Simulation summary

CuAl2 on top of GaN(000-1)
functional: DFT-r2SCAN
interface energy per unit area: -0.94 J/m^2

AlP0.0625Sb0.9375/InAs heterojunction on InAs(001)
functional: HSE06 + SOC
ΔE_c (InAs relative to AlP0.0625Sb0.9375): -1.347 eV
ΔE_v (AlP0.0625Sb0.9375 relative to InAs): 0.187 eV
calculated E_g(AlP0.0625Sb0.9375): 1.460 eV
calculated E_g(InAs): 0.300 eV

a-Si0.9Sc0.1O1.95/ML WS2 gate stack
functional: DFT-r2SCAN
remark: a learned potential made the glass; this method failed its lab check
density of the dielectric: 2.341 g cm⁻³
high-frequency dielectric constant of the insulator: 2.259

Hf3Ni/a-Al2O3 interface
functional: DFT-r2SCAN
remark: a learned potential made the glass
metal work function after separation from the dielectric: 3.491 eV
work of separation with slabs frozen at the interface geometry: 3.642 J/m^2

TaIr3 on Si(110)
functional: r²SCAN with HSE06 band edges
remark: this method failed its lab check
Φ_Bn: 0.66 eV
Φ_Bp: 0.45 eV

orthorhombic YScO3(100) on top of cubic Cu3TaS4(110)
functional: r²SCAN+rVV10
ideal work of separation: 1.14 J/m^2
shortest interatomic distance across the interface: 1.80 Å
interface dipole Δ: 0.01 eV

ML SnS2 in contact with Cr(100)
functional: r²SCAN+rVV10
remark: the sheet didn't stay whole
unrelaxed interfacial cleavage energy: 8.262 J/m^2
monolayer–substrate separation: 1.254 Å
work function Φ of the contact: 4.158 eV
change in vacuum level upon adsorption of the 2D material: 1.517 eV

P_Si at the TiN(111)/4H-SiC(0001) interface, 3.05×10¹⁴ atoms/cm²
functional: DFT-r2SCAN
remark: carriers limit the shift; a lone dopant may differ; an idealized interface; this method failed its lab check on Si and Ge
Δφ_Bn, doped minus clean interface: -1.28 eV

rhombohedral B6As(10-11) on top of cubic BP(110)
functional: r²SCAN+rVV10
ideal work of separation: 3.57 J/m^2
shortest interatomic distance across the interface: 1.80 Å
interface dipole Δ: 0.12 eV

cubic CeO2(111) on top of trigonal CaMg2As2(0001)
functional: r²SCAN+rVV10
ideal work of separation: 0.86 J/m^2
shortest interatomic distance across the interface: 2.03 Å
interface dipole Δ: 0.61 eV

cubic Ge(110) covered by cubic BeTe(110)
functional: DFT-HSE06
ΔE_v (BeTe relative to Ge): -0.94 eV

Ir(111)/Zr-terminated orthorhombic perovskite-type SrZrO3(010) interface
functional: r²SCAN+rVV10
equilibrium interfacial distance d_0: 2.15 Å